ScHfIrGa [P4mm] by DFT (r2SCAN) => interband part of Im ε(ω) at a photon energy of 3 eV 13, interband part of Im ε(ω) at a photon energy of 5 eV 14
Cu<sub>2</sub>Sr<sub>2</sub>SbAs [P-6m2, #187] by DFT (r2SCAN) => interband part of Im ε(ω) at a photon energy of 0.5 eV 0.48, interband part of Im ε(ω) at a photon energy of 0.75 eV 0.38, interband part of Im ε(ω) at a photon energy of 1 eV 0.34, interband part of Im ε(ω) at a photon energy of 1.25 eV 1.6, interband part of Im ε(ω) at a photon energy of 1.5 eV 2.8, interband part of Im ε(ω) at a photon energy of 2 eV 15
AuZr<sub>2</sub>Ge<sub>2</sub> [P4/mbm, #127] by DFT (r2SCAN) => interband part of Im ε(ω) at a photon energy of 0.5 eV 35, interband part of Im ε(ω) at a photon energy of 0.75 eV 28, interband part of Im ε(ω) at a photon energy of 1 eV 23, interband part of Im ε(ω) at a photon energy of 1.25 eV 21, interband part of Im ε(ω) at a photon energy of 1.5 eV 21, interband part of Im ε(ω) at a photon energy of 2 eV 20
AlIn<sub>2</sub>MgSr [I-4m2, #119] by DFT (r2SCAN) => interband part of Im ε(ω) at a photon energy of 0.5 eV 12, interband part of Im ε(ω) at a photon energy of 0.75 eV 18, interband part of Im ε(ω) at a photon energy of 1 eV 20, interband part of Im ε(ω) at a photon energy of 1.25 eV 22, interband part of Im ε(ω) at a photon energy of 1.5 eV 25, interband part of Im ε(ω) at a photon energy of 2 eV 31
Y4RuCu2In [R-3m] by DFT (r2SCAN) => interband part of Im ε(ω) at a photon energy of 3 eV 13, interband part of Im ε(ω) at a photon energy of 5 eV 7.8
RhLaSi [P2<sub>1</sub>3, #198] by DFT (r2SCAN) => interband part of Im ε(ω) at a photon energy of 0.5 eV 44, interband part of Im ε(ω) at a photon energy of 0.75 eV 32, interband part of Im ε(ω) at a photon energy of 1 eV 31, interband part of Im ε(ω) at a photon energy of 1.25 eV 36, interband part of Im ε(ω) at a photon energy of 1.5 eV 32, interband part of Im ε(ω) at a photon energy of 2 eV 21
V<sub>4</sub>N<sub>3</sub> [I4/mmm, #139] by DFT (r2SCAN) => interband part of Im ε(ω) at a photon energy of 0.5 eV 50, interband part of Im ε(ω) at a photon energy of 0.75 eV 46, interband part of Im ε(ω) at a photon energy of 1 eV 45, interband part of Im ε(ω) at a photon energy of 1.25 eV 44, interband part of Im ε(ω) at a photon energy of 1.5 eV 41, interband part of Im ε(ω) at a photon energy of 2 eV 27
Pt<sub>4</sub>Mg [Imma, #74] by DFT (r2SCAN) => interband part of Im ε(ω) at a photon energy of 0.5 eV 86, interband part of Im ε(ω) at a photon energy of 0.75 eV 69, interband part of Im ε(ω) at a photon energy of 1 eV 61, interband part of Im ε(ω) at a photon energy of 1.25 eV 48, interband part of Im ε(ω) at a photon energy of 1.5 eV 39, interband part of Im ε(ω) at a photon energy of 2 eV 25
Al<sub>3</sub>Ru<sub>2</sub>NiZr<sub>2</sub>Hf [Amm2, #38] by DFT (r2SCAN) => interband part of Im ε(ω) at a photon energy of 0.5 eV 60, interband part of Im ε(ω) at a photon energy of 0.75 eV 45, interband part of Im ε(ω) at a photon energy of 1 eV 32, interband part of Im ε(ω) at a photon energy of 1.25 eV 33, interband part of Im ε(ω) at a photon energy of 1.5 eV 39, interband part of Im ε(ω) at a photon energy of 2 eV 23
In<sub>8</sub>Ag<sub>3</sub>Ca<sub>3</sub> [Immm, #71] by DFT (r2SCAN) => interband part of Im ε(ω) at a photon energy of 3 eV 13, interband part of Im ε(ω) at a photon energy of 5 eV 4.2
Sn<sub>5</sub>Al<sub>2</sub>Ca<sub>4</sub> [P2/m, #10] by DFT (r2SCAN) => interband part of Im ε(ω) at a photon energy of 3 eV 11, interband part of Im ε(ω) at a photon energy of 5 eV 5.9
SrZnGa3 [I-4m2] by DFT (r2SCAN) => interband part of Im ε(ω) at a photon energy of 3 eV 18, interband part of Im ε(ω) at a photon energy of 5 eV 5.3
OsPb<sub>2</sub>O<sub>6</sub> [P2<sub>1</sub>/c, #14] by DFT (r2SCAN) => interband part of Im ε(ω) at a photon energy of 3 eV 7.6, interband part of Im ε(ω) at a photon energy of 5 eV 2.8
MnCoGa2 [P4/mmm] by DFT (r2SCAN) => interband part of Im ε(ω) at a photon energy of 3 eV 18, interband part of Im ε(ω) at a photon energy of 5 eV 10
NiTaCsS<sub>3</sub> [P2<sub>1</sub>/m, #11] by DFT (r2SCAN) => interband part of Im ε(ω) at a photon energy of 0.5 eV 14, interband part of Im ε(ω) at a photon energy of 0.75 eV 4.3, interband part of Im ε(ω) at a photon energy of 1 eV 3.7, interband part of Im ε(ω) at a photon energy of 1.25 eV 3.2, interband part of Im ε(ω) at a photon energy of 1.5 eV 3.0, interband part of Im ε(ω) at a photon energy of 2 eV 4.7
Pt<sub>2</sub>LaGeSi [P4/nmm, #129] by DFT (r2SCAN) => interband part of Im ε(ω) at a photon energy of 0.5 eV 53, interband part of Im ε(ω) at a photon energy of 0.75 eV 41, interband part of Im ε(ω) at a photon energy of 1 eV 33, interband part of Im ε(ω) at a photon energy of 1.25 eV 27, interband part of Im ε(ω) at a photon energy of 1.5 eV 19, interband part of Im ε(ω) at a photon energy of 2 eV 12